HSE06+D3(BJ) predicts that interstitial O near the interface of amorphous HfO2 on monolayer MoS2 (0.0 Å into the monolayer MoS2 from interface 2, bonded to 1 Hf + 1 S at charge 0, bonded to 1 Hf + 1 S at charge -2) (remark: one site in one model; a metastable level; includes a wider rearrangement of the stack; not converged with the cell's size; this method missed its lab check) has a frozen-geometry -1 → -2 transition level above the valence-band top of monolayer MoS2 of 2.34 eV, a structural relaxation energy after vertical charging, q = -1 to q = -2 of 0.39 eV, a frozen-geometry -2 → -1 transition level above the valence-band top of monolayer MoS2 of 1.60 eV, a structural relaxation energy after vertical charging, q = -2 to q = -1 of 0.34 eV and a configuration coordinate displacement ΔQ for the -1/-2 transition of 4.7 amu^½ Å.